AlSbO4 (aluminum antimonate) in I4_1md, No. 109 (temperature: 300) was studied in Boltzmann equation in r²SCAN, where its mean lattice thermal conductivity at 300 K by the Boltzmann equation in r2SCAN equals 28.51 W/(m K), its lattice thermal conductivity in its worst direction at 300 K by the Boltzmann equation in r2SCAN equals 27.21 W/(m K), its ratio of the best direction's lattice thermal conductivity to the worst's at 300 K by the Boltzmann equation in r2SCAN equals 1.14, its mean width of the phonons, as a share of their frequency, at 300 K by the Boltzmann equation in r2SCAN equals 0.74 % and its share of the lattice thermal conductivity that is tunnelling between modes at 300 K by the Boltzmann equation in r2SCAN equals 1.83 %.
Y2Mo3O12 (yttrium molybdate) in P-1, No. 2 (temperature: 300) was studied in Boltzmann equation in r²SCAN, where its mean lattice thermal conductivity at 300 K by the Boltzmann equation in r2SCAN equals 1.82 W/(m K), its lattice thermal conductivity in its worst direction at 300 K by the Boltzmann equation in r2SCAN equals 1.58 W/(m K), its ratio of the best direction's lattice thermal conductivity to the worst's at 300 K by the Boltzmann equation in r2SCAN equals 1.30, its mean width of the phonons, as a share of their frequency, in r2SCAN at 300 K equals 3.0 % and its share of the lattice thermal conductivity that is tunnelling between modes at 300 K by the Boltzmann equation in r2SCAN equals 29.84 %.
Cd3HgSe4 in P-4m2, No. 115 (temperature: 300) was studied in Boltzmann equation in r²SCAN+rVV10, where its mean lattice thermal conductivity at 300 K by the Boltzmann equation in r2SCAN equals 0.86 W/(m K), its lattice thermal conductivity in its worst direction at 300 K by the Boltzmann equation in r2SCAN equals 0.63 W/(m K), its ratio of the best direction's lattice thermal conductivity to the worst's at 300 K by the Boltzmann equation in r2SCAN equals 1.54, its mean width of the phonons, as a share of their frequency, in r2SCAN with dispersion forces at 300 K equals 5.0 % and its share of the lattice thermal conductivity that is tunnelling between modes at 300 K by the Boltzmann equation in r2SCAN equals 11.93 %.
Within Boltzmann equation in r²SCAN+rVV10, MgSb2 in I4_122, No. 98 (temperature: 300) is found to have a mean lattice thermal conductivity at 300 K by the Boltzmann equation in r2SCAN of 3.44 W/(m K), a lattice thermal conductivity in its worst direction at 300 K by the Boltzmann equation in r2SCAN of 3.05 W/(m K), a ratio of the best direction's lattice thermal conductivity to the worst's at 300 K by the Boltzmann equation in r2SCAN of 1.38, a mean width of the phonons, as a share of their frequency, at 300 K by the Boltzmann equation in r2SCAN of 1.11 % and a share of the lattice thermal conductivity that is tunnelling between modes at 300 K by the Boltzmann equation in r2SCAN of 1.46 %.
Within Boltzmann equation in r²SCAN, LaSbSiO6 in P312, No. 149 (temperature: 300) is found to have a mean lattice thermal conductivity at 300 K by the Boltzmann equation in r2SCAN of 8.98 W/(m K), a lattice thermal conductivity in its worst direction at 300 K by the Boltzmann equation in r2SCAN of 7.63 W/(m K), a ratio of the best direction's lattice thermal conductivity to the worst's at 300 K by the Boltzmann equation in r2SCAN of 1.27, a mean width of the phonons, as a share of their frequency, at 300 K by the Boltzmann equation in r2SCAN of 1.14 % and a share of the lattice thermal conductivity that is tunnelling between modes at 300 K by the Boltzmann equation in r2SCAN of 2.17 %.
Pd3CaO6 in Cmmm, No. 65 (temperature: 300) was studied in Boltzmann equation in r²SCAN, where its mean lattice thermal conductivity at 300 K by the Boltzmann equation in r2SCAN equals 40.46 W/(m K), its lattice thermal conductivity in its worst direction at 300 K by the Boltzmann equation in r2SCAN equals 35.06 W/(m K), its ratio of the best direction's lattice thermal conductivity to the worst's at 300 K by the Boltzmann equation in r2SCAN equals 1.27, its mean width of the phonons, as a share of their frequency, at 300 K by the Boltzmann equation in r2SCAN equals 0.60 % and its share of the lattice thermal conductivity that is tunnelling between modes at 300 K by the Boltzmann equation in r2SCAN equals 0.52 %.
MnSiN2 (manganese silicon nitride) in Pna2_1, No. 33 (temperature: 300) was studied in Boltzmann equation in r²SCAN (remark: without scattering by spins), where its mean lattice thermal conductivity at 300 K by the Boltzmann equation in r2SCAN equals 43.72 W/(m K), its lattice thermal conductivity in r2SCAN at 300 K in the worst direction equals 42.6 W/(m K) and its ratio of the best direction's lattice thermal conductivity to the worst's at 300 K by the Boltzmann equation in r2SCAN equals 1.04.
Within Boltzmann equation in r²SCAN, KInSb3P in Pnma (temperature: 300) is found to have a mean lattice thermal conductivity at 300 K by the Boltzmann equation in r2SCAN of 1.56 W/(m K), a lattice thermal conductivity in its worst direction at 300 K by the Boltzmann equation in r2SCAN of 0.70 W/(m K), a ratio of the best direction's lattice thermal conductivity to the worst's at 300 K by the Boltzmann equation in r2SCAN of 4.52, a mean width of the phonons, as a share of their frequency, at 300 K by the Boltzmann equation in r2SCAN of 1.61 % and a share of the lattice thermal conductivity that is tunnelling between modes at 300 K by the Boltzmann equation in r2SCAN of 5.13 %.
Within Boltzmann equation in r²SCAN, CaAs2O6 in P-31m (temperature: 300) is found to have a mean lattice thermal conductivity at 300 K by the Boltzmann equation in r2SCAN of 17.08 W/(m K), a lattice thermal conductivity in its worst direction at 300 K by the Boltzmann equation in r2SCAN of 7.79 W/(m K), a ratio of the best direction's lattice thermal conductivity to the worst's at 300 K by the Boltzmann equation in r2SCAN of 2.79, a mean width of the phonons, as a share of their frequency, at 300 K by the Boltzmann equation in r2SCAN of 0.90 % and a share of the lattice thermal conductivity that is tunnelling between modes at 300 K by the Boltzmann equation in r2SCAN of 2.00 %.
Within Boltzmann equation in r²SCAN+rVV10, MoW3Te8 in P6_3/mmc, No. 194 (temperature: 300) (remark: relaxed again to a c axis 6% shorter than its try's) is found to have a mean lattice thermal conductivity at 300 K by the Boltzmann equation in r2SCAN of 14.77 W/(m K), a lattice thermal conductivity in its worst direction at 300 K by the Boltzmann equation in r2SCAN of 2.52 W/(m K), a ratio of the best direction's lattice thermal conductivity to the worst's at 300 K by the Boltzmann equation in r2SCAN of 8.29, a mean width of the phonons, as a share of their frequency, at 300 K by the Boltzmann equation in r2SCAN of 0.40 % and a share of the lattice thermal conductivity that is tunnelling between modes at 300 K by the Boltzmann equation in r2SCAN of 1.00 %.
Within Boltzmann equation in r²SCAN, AlSi3C3N in P3m1, No. 156 (temperature: 300) is found to have a mean lattice thermal conductivity at 300 K by the Boltzmann equation in r2SCAN of 310.51 W/(m K), a lattice thermal conductivity in r2SCAN at 300 K in the worst direction of 229.5 W/(m K), a ratio of the best direction's lattice thermal conductivity to the worst's at 300 K by the Boltzmann equation in r2SCAN of 1.53, a mean width of the phonons, as a share of their frequency, at 300 K by the Boltzmann equation in r2SCAN of 0.15 % and a share of the lattice thermal conductivity that is tunnelling between modes at 300 K by the Boltzmann equation in r2SCAN of 0.04 %.
BiLa2Li3Te2O12 in I4_122, No. 98 (temperature: 300) was studied in Boltzmann equation in r²SCAN, where its mean lattice thermal conductivity at 300 K by the Boltzmann equation in r2SCAN equals 1.17 W/(m K), its lattice thermal conductivity in its worst direction at 300 K by the Boltzmann equation in r2SCAN equals 1.13 W/(m K), its ratio of the best direction's lattice thermal conductivity to the worst's at 300 K by the Boltzmann equation in r2SCAN equals 1.09, its mean width of the phonons, as a share of their frequency, in r2SCAN at 300 K equals 4.1 % and its share of the lattice thermal conductivity that is tunnelling between modes in r2SCAN at 300 K equals 57 %.